DFT results

optB86b-vdW predicts that a 4-layer stack of MoSe2 in AbA BcB AbA BcB stacking (sites lettered from the bottom, anions in capitals) (remark: not checked against measurements) has a vacuum-aligned VBM (upper-side vacuum) of -5.227 eV and a conduction band edge with respect to the vacuum level above the slab of -4.255 eV.
rev-vdW-DF2 gives a bilayer of MoSSe (Se-Mo-S from the bottom) on WSe2 in AbA BaB stacking (sites lettered from the bottom, anions in capitals, strained to a common lattice) (remark: not checked against measurements) a vacuum-aligned VBM (upper-side vacuum) of -6.027 eV and a conduction band edge with respect to the vacuum level above the slab of -4.764 eV.
optB86b-vdW predicts that 5L-WS2 in the AbA BcB AbA CaC AcA configuration (stacking order: bottom → top, anions: uppercase) (remark: not checked against measurements) has a vacuum-aligned VBM (upper-side vacuum) of -5.261 eV and a conduction band edge with respect to the vacuum level above the slab of -4.184 eV.
rev-vdW-DF2 predicts that a bilayer of α-In2Se3-type Ga2S3 (fourfold side down) on α-In2Se3-type Ga2S3 (fourfold side up) in AcBbA CbBaC stacking (stacking order: bottom → top, anions: uppercase) (remark: not checked against measurements) has a vacuum-aligned VBM (upper-side vacuum) of -6.956 eV and a conduction band edge with respect to the vacuum level above the slab of -5.469 eV.
r2SCAN+rVV10 gives a 5-layer stack of BN in Ab Ca Ab Ca Ab stacking (stacking order: bottom → top, anions: uppercase) (remark: not checked against measurements) a VBM at K relative to the vacuum level above of -6.014 eV, a VBM weight on layer 1 from the bottom of 0.00 %, a VBM weight on layer 2 from the bottom of 50 %, a VBM weight on layer 3 from the bottom of 0.00 %, a VBM weight on layer 4 from the bottom of 50 % and a VBM weight on layer 5 from the bottom of 0.00 %.
LDA predicts that a 3-layer stack of GaSe in AbbA BaaB AbbA stacking (stacking order: bottom → top, anions: uppercase) (remark: not checked against measurements) has a vacuum-aligned VBM (upper-side vacuum) of -5.452 eV and a conduction band edge with respect to the vacuum level above the slab of -4.101 eV.
LDA gives the AbA BaB AcA CbC BcB polytype of 5-layer WSe2 (stacking order: bottom → top, anions: uppercase) (remark: not checked against measurements) a vacuum-aligned VBM (upper-side vacuum) of -5.110 eV and a conduction band edge with respect to the vacuum level above the slab of -4.185 eV.
r2SCAN+rVV10 gives a 5-layer stack of MoS2 in AbA BcB CaC BcB AbA stacking (stacking order: bottom → top, anions: uppercase) (remark: not checked against measurements) a Γ-point valence band edge referenced to the upper vacuum level of -5.439 eV, a VBM weight on layer 1 from the bottom of 4 %, a VBM weight on layer 2 from the bottom of 24 %, a VBM weight on layer 3 from the bottom of 44 %, a VBM weight on layer 4 from the bottom of 24 % and a VBM weight on layer 5 from the bottom of 4 %.
rev-vdW-DF2 with spin-orbit coupling gives a 4-layer stack of H-MoTe2 in AbA CaC BcB CbC stacking (stacking order: bottom → top, anions: uppercase) (remark: not checked against measurements) a VBM at K relative to the vacuum level above of -4.837 eV, a VBM weight on layer 1 from the bottom of 98 %, a VBM weight on layer 2 from the bottom of 2 %, a VBM weight on layer 3 from the bottom of 0.00 %, a VBM weight on layer 4 from the bottom of 0.00 % and a conduction-band minimum (CBM) located 0.60 of the way from Γ to K, measured from the upper-surface vacuum level of -4.116 eV.
rev-vdW-DF2 gives an antiparallel bilayer of SnS2 on HfS2 in AbC AcB stacking (sites lettered from the bottom, anions in capitals, strained to a common lattice) (remark: not checked against measurements) a vacuum-aligned VBM (upper-side vacuum) of -6.581 eV and a conduction band edge with respect to the vacuum level above the slab of -5.428 eV.
optB86b-vdW predicts that a stack of α-In2Se3 (fourfold side down), α-In2Se3 (fourfold side down) and α-In2Se3 (fourfold side up) (bottom to top) in AbBcA BaAcB AcBbA stacking (stacking order: bottom → top, anions: uppercase) (remark: not checked against measurements; rough, as the gap is nearly or fully closed) has a vacuum-aligned VBM (upper-side vacuum) of -5.148 eV and a conduction band edge with respect to the vacuum level above the slab of -5.210 eV.
PBEsol predicts that an SnS-type monolayer of GeSe (at +4% strain along the zigzag axis with the other axis held, relaxed from a polar start) (remark: not checked against measurements; another form is lower than the polar one) has a vacuum-aligned VBM (upper-side vacuum) of -4.719 eV and a conduction band edge with respect to the vacuum level above the slab of -3.714 eV.
r2SCAN+rVV10 predicts that a single-layer SnS sheet with the SnS-type lattice (biaxial strain: +1%, starting geometry for relaxation: polar) (remark: not checked against measurements) has a Γ-point valence band edge referenced to the upper vacuum level of -4.991 eV and a conduction-band minimum (CBM) located 0.80 of the way from Γ to Y, measured from the upper-surface vacuum level of -3.061 eV.
LDA gives a stack of MoS2, MoS2 and WS2 (bottom to top) in AbA BcB AbA stacking (sites lettered from the bottom, anions in capitals, strained to a common lattice) (remark: not checked against measurements) a vacuum-aligned VBM (upper-side vacuum) of -5.372 eV and a conduction band edge with respect to the vacuum level above the slab of -4.392 eV.
rev-vdW-DF2 with spin-orbit coupling gives a single PtS2 sheet placed on a single polar sheet of CuInP2S6 (polar layer strained into a √3×√3 on 1×1 coincidence cell at 30° rotation, with both its copper side and its dipole facing PtS2) (remark: not checked against measurements) a valence band maximum relative to the vacuum above (at 0.67 of the way from Γ to M in the supercell's folded zone) of -6.008 eV, a VBM weight on layer 1 from the bottom of 54 %, a VBM weight on layer 2 from the bottom of 46 %, a conduction band minimum relative to the vacuum above (at 0.67 of the way from Γ to K in the supercell's folded zone) of -4.786 eV, a projected weight of the lowest-energy conduction band state on layer 1 from the bottom of 8 % and a projected weight of the lowest-energy conduction band state on layer 2 from the bottom of 92 %.
r2SCAN+rVV10 predicts that a bilayer van der Waals heterostructure of SnS2 on H-MoTe2 in the antiparallel AbA BaC configuration (bottom-up stacking notation, uppercase anions, strained into a commensurate 1×1 cell) (remark: not checked against measurements) has a VBM at K relative to the vacuum level above of -5.272 eV, a VBM weight on layer 1 from the bottom of 100 %, a VBM weight on layer 2 from the bottom of 0.00 %, a M-point conduction-band minimum (CBM) measured from the upper-surface vacuum level of -5.076 eV, a projected weight of the lowest-energy conduction band state on layer 1 from the bottom of 6 % and a projected weight of the lowest-energy conduction band state on layer 2 from the bottom of 94 %.
rev-vdW-DF2 gives a GaTe/α-In2Se3 heterostructure (GaSe-type monolayer on polar monolayer) (1×1 on 1×1 cells, the polar layer strained to fit, the polar layer's dipole away from GaSe-type GaTe, which lies on its sixfold side) (remark: not checked against measurements) a vacuum-aligned VBM (upper-side vacuum) of -5.311 eV and a conduction band edge with respect to the vacuum level above the slab of -5.149 eV.
rev-vdW-DF2 gives a 3-layer stack of InSe in AbbA CaaC AccA stacking (stacking order: bottom → top, anions: uppercase) (remark: not checked against measurements) a vacuum-aligned VBM (upper-side vacuum) of -5.713 eV and a conduction band edge with respect to the vacuum level above the slab of -4.976 eV.
rev-vdW-DF2 gives antiparallel bilayer SnSe2 with AbC AcB stacking (stacking order: bottom → top, anions: uppercase) (remark: not checked against measurements) a vacuum-aligned VBM (upper-side vacuum) of -6.072 eV and a conduction band edge with respect to the vacuum level above the slab of -5.540 eV.
rev-vdW-DF2 gives a parallel bilayer of SnSe2 on GaSe in AbbA BcA stacking (sites lettered from the bottom, anions in capitals, strained to a common lattice) (remark: not checked against measurements) a vacuum-aligned VBM (upper-side vacuum) of -5.921 eV and a conduction band edge with respect to the vacuum level above the slab of -5.421 eV.
LDA gives a monolayer of GeS isostructural with SnS (biaxial strain: +4%, starting geometry for relaxation: polar) (remark: not checked against measurements) a vacuum-aligned VBM (upper-side vacuum) of -5.282 eV and a conduction band edge with respect to the vacuum level above the slab of -3.711 eV.
optB86b-vdW gives a bilayer of PtSSe (S-Pt-Se from the bottom) on H-MoTe2 in AbA CaB stacking (bottom-up stacking notation, uppercase anions, strained into a commensurate 1×1 cell) (remark: not checked against measurements) a vacuum-aligned VBM (upper-side vacuum) of -4.744 eV and a conduction band edge with respect to the vacuum level above the slab of -4.310 eV.
PBEsol gives a monolayer of SnTe isostructural with SnS (-2% armchair strain, transverse lattice parameter fixed, optimized from a polar starting geometry) (remark: not checked against measurements; it has no polar well) a vacuum-aligned VBM (upper-side vacuum) of -3.778 eV and a conduction band edge with respect to the vacuum level above the slab of -3.462 eV.